Calculated properties

Q: What does hybrid DFT (HSE06) give for C3MoZr2 (space group P3m1)?
A: The elastic constant C33 is 297.8 GPa, the elastic constant C44 is 34.80 GPa, the Poisson's ratio (Voigt–Reuss–Hill average) is 0.381, the v_L (polycrystal) is 6.507 km/s, the shear sound speed (polycrystalline) is 2.856 km/s and the Debye temperature derived from elastic moduli is 390.2 K.

Task: estimate the rVV10 result for BrI3MgV (space group C2/m).
Answer: Poisson's ratio (Voigt–Reuss–Hill average) 0.277